## ordered Na0.5Li0.5O (P63/mmc)
DFT (r2SCAN) results
remark: doubtful
E_f: -1.20 eV/atom